Calculated properties

WB4 (space group Immm), neutral H_i center, 40-atom supercell; GGA-PBEsol; largest displacement magnitude among host-lattice atoms: 0.096 Å
B2 RuAl (space group Pm-3m), neutral B_i center, 32-atom supercell; GGA-PBEsol; largest displacement magnitude among host-lattice atoms: 0.470 Å
Ti8C5 (space group R-3m), neutral O_i center, 26-atom supercell; GGA-PBE; largest displacement magnitude among host-lattice atoms: 0.074 Å
MgSe2O5 (space group Pbcn), neutral Mg_i center, 32-atom supercell; r²SCAN; largest displacement magnitude among host-lattice atoms: 1.299 Å
chalcopyrite ZnSiAs2, neutral Li_i center, 32-atom supercell; GGA-PBEsol; largest displacement magnitude among host-lattice atoms: 0.096 Å
wurtzite InN, neutral O_i center, 36-atom supercell; GGA-PBE; largest displacement magnitude among host-lattice atoms: 0.552 Å
HfSiC2 (space group R3m), neutral C_i center, +2.25% biaxial epitaxial strain on (0001) (ordered-phase indexing), 28-atom simulation cell; GGA-PBE; largest displacement magnitude among host-lattice atoms: 0.527 Å
ZnSiN2 (space group P3m1), neutral Zn_Si center, 36-atom supercell; GGA-PBE; largest displacement magnitude among host-lattice atoms: 0.248 Å
TiPtGe (space group I-4m2), neutral Ge_i center, +0.8% biaxial epitaxial strain on (001) (ordered-phase indexing), 24-atom simulation cell; GGA-PBEsol; largest displacement magnitude among host-lattice atoms: 2.274 Å
HfZrGeSnO8 (space group I-4), neutral Li_i center, 24-atom supercell; GGA-PBEsol; largest displacement magnitude among host-lattice atoms: 0.247 Å
Hf3Zr2N5 (space group C2/m), neutral N_i center, 30-atom supercell; r²SCAN; largest displacement magnitude among host-lattice atoms: 0.338 Å
2H-SiGe, neutral Ar_i center, 36-atom supercell; r²SCAN; largest displacement magnitude among host-lattice atoms: 0.153 Å
MgY (space group P-6m2), neutral C_i center, 24-atom supercell; r²SCAN (remark: doubtful: the cells may differ in a second way, such as a distortion that only some of them made, so their differences needn't come from the stated change); largest displacement magnitude among host-lattice atoms: 1.698 Å
GaAlN2 (space group P3m1), neutral Al_i center, +1.6% biaxial strain in the (0001) plane, 32-atom supercell; GGA-PBEsol; largest displacement magnitude among host-lattice atoms: 0.779 Å
PbSi5C6 (space group P3m1), neutral Vac_C center (site 1 of 6), 36-atom supercell; GGA-PBE; largest displacement magnitude among host-lattice atoms: 0.143 Å
HfZr3O8 (space group Amm2), neutral Vac_O center (site 2 of 6), 24-atom supercell; r²SCAN; largest displacement magnitude among host-lattice atoms: 0.086 Å
K6Si2O7 (space group P2_1/c), neutral H_i center, 30-atom supercell; r²SCAN; largest displacement magnitude among host-lattice atoms: 0.220 Å
HfSn3S8 (space group Cm), neutral Sn_i center, 24-atom supercell; r2SCAN+D3(BJ); largest displacement magnitude among host-lattice atoms: 0.446 Å
GaP (space group R-3m), neutral F_i center, 28-atom supercell; GGA-PBEsol; largest displacement magnitude among host-lattice atoms: 0.665 Å
beta-Ge3N4 (space group P6_3/m), neutral N_i center, 28-atom supercell; LDA; largest displacement magnitude among host-lattice atoms: 0.490 Å
SiSe2 (space group Ibam), neutral F_i center, 36-atom supercell; PBE+D3(BJ); largest displacement magnitude among host-lattice atoms: 0.645 Å
ScCuOTe (space group Pmm2), neutral Cu_i center, 32-atom supercell; GGA-PBE; largest displacement magnitude among host-lattice atoms: 0.604 Å
MoSeTe (space group P-6m2), neutral H_i center, 24-atom supercell; rev-vdW-DF2; largest displacement magnitude among host-lattice atoms: 0.033 Å
wurtzite GaN, neutral Ga_i center, 36-atom supercell; GGA-PBEsol; largest displacement magnitude among host-lattice atoms: 0.822 Å
LiSb (space group P4/mmm), neutral H interstitial, 32-atom cell; r²SCAN; largest displacement magnitude among host-lattice atoms: 0.100 Å
MgCuO2 (space group I41/amd), neutral H interstitial, 32-atom cell; LDA; largest displacement magnitude among host-lattice atoms: 0.321 Å
Bi2Sb2STe5 (space group Cm), neutral Sb_i center, 30-atom supercell; rVV10; largest displacement magnitude among host-lattice atoms: 0.421 Å
ZrTi3O8 (space group P1), neutral Li_i center, 24-atom supercell; GGA-PBE; largest displacement magnitude among host-lattice atoms: 0.238 Å
Ti4TeS3 (space group P-6m2), neutral C interstitial, 32-atom cell; GGA-PBE; largest displacement magnitude among host-lattice atoms: 0.800 Å
Cd3BeS2Se2 (space group Cmm2), neutral F_i center, 32-atom supercell; r²SCAN; largest displacement magnitude among host-lattice atoms: 2.037 Å
HfTi3N4 (space group Pm-3m), neutral O_i center, 32-atom supercell; r²SCAN; largest displacement magnitude among host-lattice atoms: 0.534 Å
Ge5SiN8 (space group Pm), neutral O_i center, 28-atom supercell; GGA-PBE; largest displacement magnitude among host-lattice atoms: 0.516 Å